{"formula": "Si(110) surface with all other surface sites capped by H", "case": "reaction C2H4(g) → C2H4* (addition to dangling bonds; one C atom bonds to each site) at two top atoms that face each other across a trough (bare Si and bare Si), surface cell area 1.25 nm²", "xc": "transition-state theory on RPBE//r2SCAN+rVV10", "remark": "r2SCAN+rVV10 missed its lab check on barriers; the saddle may be that of another motion", "log10 of the rate in s⁻¹ per unoccupied site for gas-phase reactant at 1 Torr crossing the barrier at 400 °C": -0.9, "log10 of the rate in s⁻¹ per unoccupied site for gas-phase reactant at 1 Torr crossing the barrier at 600 °C": -0.1, "log10 of the rate in s⁻¹ per unoccupied site for gas-phase reactant at 1 Torr crossing the barrier at 800 °C": 0.4, "log10 of the rate in s⁻¹ per unoccupied site for gas-phase reactant at 1 Torr crossing the barrier at 1000 °C": 0.8}
{"formula": "H-covered Ge(110)", "case": "reaction SiH3CH3(g) + H* → SiH2CH3* + H2(g) (exchange with a surface group; the two bonds swap partners) at a surface Ge atom, 1.36 nm² cell", "xc": "transition-state theory on ωB97M-V//r2SCAN+rVV10", "remark": "not checked against measurements", "log10 of the rate in s⁻¹ per unoccupied site for gas-phase reactant at 1 Torr crossing the barrier at 300 °C": -18.2, "log10 of the rate in s⁻¹ per unoccupied site for gas-phase reactant at 1 Torr crossing the barrier at 400 °C": -15.1, "log10 of the rate in s⁻¹ per unoccupied site for gas-phase reactant at 1 Torr crossing the barrier at 500 °C": -12.8, "common logarithm of the rate constant in s⁻¹ for the adsorbed reactant to cross the barrier at 300 °C": -10.1, "common logarithm of the rate constant in s⁻¹ for the adsorbed reactant to cross the barrier at 400 °C": -6.8, "common logarithm of the rate constant in s⁻¹ for the adsorbed reactant to cross the barrier at 500 °C": -4.4}
{"formula": "SiO2(101) (α-cristobalite, 4.9 single silanols/nm²)", "case": "reaction O-SiHCl2* + H2O2 → O-SiHCl(OOH)* + HCl (co-reactant's ligand exchange; following O-H* + SiHCl3 → O-SiHCl2* + HCl; the grafted Si is bonded to one O of the surface), 1.63 nm² surface cell", "xc": "transition-state theory on HSE06-D3(BJ)//r2SCAN+rVV10 with a ωB97M-V cluster correction", "remark": "r2SCAN+rVV10 missed its lab check on barriers; a higher saddle may lie on the way", "log10 of the gas-surface reaction rate per available site (s⁻¹) at a reactant partial pressure of 1 Torr and 100 °C": -1.3, "log10 of the gas-surface reaction rate per available site (s⁻¹) at a reactant partial pressure of 1 Torr and 200 °C": -1.2, "log10 of the gas-surface reaction rate per available site (s⁻¹) at a reactant partial pressure of 1 Torr and 300 °C": -1.0, "log10 of the gas-surface reaction rate per available site (s⁻¹) at a reactant partial pressure of 1 Torr and 400 °C": -1.0, "lg(k/s⁻¹) for passage over the barrier from the adsorbed state at 100 °C": 2.9, "lg(k/s⁻¹) for passage over the barrier from the adsorbed state at 200 °C": 4.6}
{"formula": "β-Si3N4(0001) with 6.0 F and 6.0 NH per nm²", "case": "etch step (*N)SiF3 + Cl(g) → *N• + SiClF3(g) (Cl• breaking the last Si-N back bond, from the Si side; once the site has reacted with 2 HF), 1.50 nm² cell", "xc": "transition-state theory on rev-vdW-DF2//r2SCAN+rVV10", "remark": "r2SCAN+rVV10 missed its lab check on barriers; semilocal DFT tends to lower or remove radicals' barriers; without the halogen atom's spin-orbit coupling", "base-10 logarithm of the forward rate per unoccupied site in s⁻¹, from the gas at 1 Torr, 250 °C": 4.8, "base-10 logarithm of the forward rate per unoccupied site in s⁻¹, from the gas at 1 Torr, 600 °C": 4.4}
{"formula": "fluorinated rutile TiO2(110), with 5.2 terminal F and 5.2 bridging F per nm²", "case": "etch step *TiF + HCl(g) → *TiF-Cl + H (on 1 O) (HCl splitting its H-Cl bond), 1.15 nm² cell", "xc": "transition-state theory on ωB97M-V//r2SCAN+rVV10", "remark": "not checked against measurements; sensitive to the slab's thickness; the surface is metastable, as it has a lower form", "base-10 logarithm of the forward rate per unoccupied site in s⁻¹, from the gas at 1 Torr, 25 °C": -24.5, "base-10 logarithm of the forward rate per unoccupied site in s⁻¹, from the gas at 1 Torr, 250 °C": -13.0, "base-10 logarithm of the forward rate per unoccupied site in s⁻¹, from the gas at 1 Torr, 600 °C": -6.8, "lg(k/s⁻¹) at 25 °C, reactant already adsorbed": -18.5, "lg(k/s⁻¹) at 250 °C, reactant already adsorbed": -5.9}
{"formula": "bare GaN(10-10) facet", "case": "reaction H2 → H* + H* (dissociative adsorption), surface cell area 0.99 nm²", "xc": "transition-state theory on RPBE//r2SCAN+rVV10", "remark": "r2SCAN+rVV10 missed its lab check on barriers", "log10 of the rate in s⁻¹ per unoccupied site for gas-phase reactant at 1 Torr crossing the barrier at 100 °C": 0.3, "log10 of the rate in s⁻¹ per unoccupied site for gas-phase reactant at 1 Torr crossing the barrier at 200 °C": 0.9, "log10 of the rate in s⁻¹ per unoccupied site for gas-phase reactant at 1 Torr crossing the barrier at 300 °C": 1.4, "log10 of the rate in s⁻¹ per unoccupied site for gas-phase reactant at 1 Torr crossing the barrier at 400 °C": 1.7}
{"formula": "fluorinated α-Al2O3(0001), with 10.2 F per nm²", "case": "ligand transfer F* + SiCl4 → Cl* + SiFCl3, which hands Cl to a top Al atom (originally bonded to 2 O and 2 F; already with 1 Cl in place of as many F), 1.37 nm² cell", "xc": "transition-state theory on RPBE//r2SCAN+rVV10", "remark": "r2SCAN+rVV10 missed its lab check on barriers; a lower path may exist; the starting surface has a lower form", "base-10 logarithm of the forward rate per unoccupied site in s⁻¹, from the gas at 1 Torr, 150 °C": -30.2, "base-10 logarithm of the forward rate per unoccupied site in s⁻¹, from the gas at 1 Torr, 250 °C": -24.3, "base-10 logarithm of the forward rate per unoccupied site in s⁻¹, from the gas at 1 Torr, 350 °C": -20.2}
{"formula": "diamond(100)-(2×1), with one H on each dimer atom", "case": "etch step (*C)2(*CH)CH + HF(g) → (*C)2(*CH)CF + H2(g) (HF replacing H), 1.01 nm² cell", "xc": "transition-state theory on rev-vdW-DF2//r2SCAN+rVV10", "remark": "r2SCAN+rVV10 missed its lab check on barriers", "log10 of the forward rate per vacant site (s⁻¹) from the gas at a reactant partial pressure of 1 Torr and 25 °C": -52.8, "log10 of the forward rate per vacant site (s⁻¹) from the gas at a reactant partial pressure of 1 Torr and 250 °C": -28.5, "log10 of the forward rate per vacant site (s⁻¹) from the gas at a reactant partial pressure of 1 Torr and 600 °C": -15.3, "log10 of the rate constant in s⁻¹ for passage from the adsorbed state through the TS at 25 °C": -46.3}
{"formula": "adsorbate-free Ge(001)-(2×1)", "case": "reaction SbH3(g) → SbH2* + H* (dissociative adsorption; SbH2 goes to the Ge atom and H to the Sn atom) at neighbouring atoms of two dimers in one row (bare Ge and bare Sn), surface cell area 2.56 nm²", "xc": "transition-state theory on RPBE//r2SCAN+rVV10", "remark": "r2SCAN+rVV10 missed its lab check on barriers; a barrierless path may exist", "log10 of the rate in s⁻¹ per unoccupied site for gas-phase reactant at 1 Torr crossing the barrier at 300 °C": -1.2, "log10 of the rate in s⁻¹ per unoccupied site for gas-phase reactant at 1 Torr crossing the barrier at 400 °C": -0.7, "log10 of the rate in s⁻¹ per unoccupied site for gas-phase reactant at 1 Torr crossing the barrier at 500 °C": -0.3}
{"formula": "Si0.5Ge0.5(100)-(2×1), with one F on each dimer atom", "case": "etch step F2(g) → F (on a further Ge) + F (on a further Si), with the surface's Ge-Si parted (the first reaction of F2 near the Si-Ge back bond of (*Ge)SiF3; once the site has reacted with 2 F2), near the site: one Ge atom starts bonded to Si at 2.36, Ge at 2.43, Ge at 2.44, Ge at 2.45 Å, 1.22 nm² cell", "xc": "transition-state theory on RPBE//r2SCAN+rVV10", "remark": "r2SCAN+rVV10 missed its lab check on barriers; another bond may react more easily; one random arrangement of the alloy; the saddle may be that of another motion", "base-10 logarithm of the forward rate per unoccupied site in s⁻¹, from the gas at 1 Torr, 25 °C": -2.6, "base-10 logarithm of the forward rate per unoccupied site in s⁻¹, from the gas at 1 Torr, 250 °C": 0.0, "base-10 logarithm of the forward rate per unoccupied site in s⁻¹, from the gas at 1 Torr, 600 °C": 1.5}
{"formula": "ZrF4(-111) in the β phase", "case": "ligand transfer F* + BBr3 → Br* + BFBr2, which hands Br to a top Zr atom (originally bonded to 6 F), surface unit cell of 1.80 nm²", "xc": "transition-state theory on RPBE//r2SCAN+rVV10", "remark": "r2SCAN+rVV10 missed its lab check on barriers", "base-10 logarithm of the forward rate per unoccupied site in s⁻¹, from the gas at 1 Torr, 150 °C": -9.7, "base-10 logarithm of the forward rate per unoccupied site in s⁻¹, from the gas at 1 Torr, 250 °C": -7.7, "base-10 logarithm of the forward rate per unoccupied site in s⁻¹, from the gas at 1 Torr, 350 °C": -6.3}
{"formula": "GaAs(110) surface without adsorbates", "case": "reaction AsH3(g) → AsH2* + H* (dissociative adsorption; AsH2 goes to the Al atom and H to the As atom) at two bonded surface atoms (bare Al and bare As), surface cell area 1.35 nm²", "xc": "transition-state theory on RPBE//r2SCAN+rVV10", "remark": "r2SCAN+rVV10 missed its lab check on barriers; a higher saddle may lie on the way", "log10 of the rate in s⁻¹ per unoccupied site for gas-phase reactant at 1 Torr crossing the barrier at 400 °C": -3.2, "log10 of the rate in s⁻¹ per unoccupied site for gas-phase reactant at 1 Torr crossing the barrier at 550 °C": -2.1, "log10 of the rate in s⁻¹ per unoccupied site for gas-phase reactant at 1 Torr crossing the barrier at 700 °C": -1.2}
{"formula": "bare Al(111)", "case": "reaction InMe3 → InMe2* + Me* (dissociative adsorption), 1.10 nm² cell", "xc": "transition-state theory on RPBE//r2SCAN+rVV10", "remark": "r2SCAN+rVV10 missed its lab check on barriers", "log10 of the rate in s⁻¹ per unoccupied site for gas-phase reactant at 1 Torr crossing the barrier at 400 °C": -2.7}
{"formula": "alpha-AlF3 (01-12) slab with one surplus AlF3 formula unit on the surface", "case": "ligand transfer F* + Zn(CH3)2 → CH3* + ZnF(CH3), which hands CH3 to the added Al atom (originally bonded to 5 F), surface unit cell of 1.92 nm²", "xc": "transition-state theory on ωB97M-V//r2SCAN+rVV10", "remark": "r2SCAN+rVV10 missed its lab check on barriers; the products lie above the transition state", "base-10 logarithm of the forward rate per unoccupied site in s⁻¹, from the gas at 1 Torr, 150 °C": -4.1, "base-10 logarithm of the forward rate per unoccupied site in s⁻¹, from the gas at 1 Torr, 250 °C": -3.0, "base-10 logarithm of the forward rate per unoccupied site in s⁻¹, from the gas at 1 Torr, 350 °C": -2.2, "lg(k/s⁻¹) at 150 °C, reactant already adsorbed": -2.5, "lg(k/s⁻¹) at 250 °C, reactant already adsorbed": 0.6, "lg(k/s⁻¹) at 350 °C, reactant already adsorbed": 2.8}
{"formula": "bare InAs(111)B-(2×2)", "case": "reaction Al(CH3)3(g) → Al(CH3)2* + CH3* (dissociative adsorption) at two atoms of one trimer (bare As and bare As), surface cell area 1.92 nm²", "xc": "transition-state theory on HSE06-D3(BJ)//r2SCAN+rVV10", "remark": "r2SCAN+rVV10 missed its lab check on barriers", "log10 of the rate in s⁻¹ per unoccupied site for gas-phase reactant at 1 Torr crossing the barrier at 400 °C": -4.4, "log10 of the rate in s⁻¹ per unoccupied site for gas-phase reactant at 1 Torr crossing the barrier at 550 °C": -3.5, "log10 of the rate in s⁻¹ per unoccupied site for gas-phase reactant at 1 Torr crossing the barrier at 700 °C": -2.9, "common logarithm of the rate constant in s⁻¹ for the adsorbed reactant to cross the barrier at 400 °C": 1.7, "common logarithm of the rate constant in s⁻¹ for the adsorbed reactant to cross the barrier at 550 °C": 3.6, "common logarithm of the rate constant in s⁻¹ for the adsorbed reactant to cross the barrier at 700 °C": 5.0}
{"formula": "hydroxylated ZnO (wurtzite) (0001), 5.6 bridging OH/nm^2", "case": "reaction O-In(acac)2* + H2O → O-In(OH)(acac)* + Hacac (co-reactant's ligand exchange; following O-H* + In(acac)3 → O-In(acac)2* + Hacac; the grafted In is bonded to one O and one OH of the surface), surface cell area 1.08 nm²", "xc": "transition-state theory on r2SCAN+rVV10", "remark": "this method missed its lab check on barriers; a lower path may exist; the polar slab has an unscreened field; the products lie above the transition state", "log10 of the rate in s⁻¹ per unoccupied site for gas-phase reactant at 1 Torr crossing the barrier at 200 °C": 2.9, "log10 of the rate in s⁻¹ per unoccupied site for gas-phase reactant at 1 Torr crossing the barrier at 300 °C": 2.7, "log10 of the rate in s⁻¹ per unoccupied site for gas-phase reactant at 1 Torr crossing the barrier at 400 °C": 2.5, "base-10 logarithm of the rate constant (s⁻¹) at 100 °C, with an intermediate as the initial state": -0.2, "base-10 logarithm of the rate constant (s⁻¹) at 200 °C, with an intermediate as the initial state": 2.7, "base-10 logarithm of the rate constant (s⁻¹) at 300 °C, with an intermediate as the initial state": 4.6}
{"formula": "F-covered monoclinic HfO2(-111), 18.3 F atoms/nm²", "case": "ligand transfer F* + SiCl(CH3)3 → Cl* + SiF(CH3)3, which hands Cl to a top Hf atom (originally bonded to 5 F and 3 O), surface unit cell of 1.31 nm²", "xc": "transition-state theory on HSE06-D3(BJ)//r2SCAN+rVV10", "remark": "r2SCAN+rVV10 missed its lab check on barriers; a lower path may exist; a surface atom is also pulled from its site; the starting site has a lower form; the surface is metastable, as it has a lower form", "base-10 logarithm of the forward rate per unoccupied site in s⁻¹, from the gas at 1 Torr, 150 °C": -11.2, "base-10 logarithm of the forward rate per unoccupied site in s⁻¹, from the gas at 1 Torr, 250 °C": -9.1, "base-10 logarithm of the forward rate per unoccupied site in s⁻¹, from the gas at 1 Torr, 350 °C": -7.6, "lg(k/s⁻¹) at 150 °C, reactant already adsorbed": -7.5, "lg(k/s⁻¹) at 250 °C, reactant already adsorbed": -3.9, "lg(k/s⁻¹) at 350 °C, reactant already adsorbed": -1.4}
{"formula": "bare (001) surface of monoclinic WO3", "case": "reaction TiCl4 → TiCl3* + Cl* (dissociative adsorption), surface cell area 1.08 nm²", "xc": "transition-state theory on HSE06-D3(BJ)//r2SCAN+rVV10", "remark": "r2SCAN+rVV10 missed its lab check on barriers", "log10 of the rate in s⁻¹ per unoccupied site for gas-phase reactant at 1 Torr crossing the barrier at 300 °C": 4.4, "log10 of the rate in s⁻¹ per unoccupied site for gas-phase reactant at 1 Torr crossing the barrier at 400 °C": 3.8, "common logarithm of the rate constant in s⁻¹ for the adsorbed reactant to cross the barrier at 100 °C": 5.3, "common logarithm of the rate constant in s⁻¹ for the adsorbed reactant to cross the barrier at 200 °C": 6.8, "common logarithm of the rate constant in s⁻¹ for the adsorbed reactant to cross the barrier at 300 °C": 7.8, "common logarithm of the rate constant in s⁻¹ for the adsorbed reactant to cross the barrier at 400 °C": 8.5}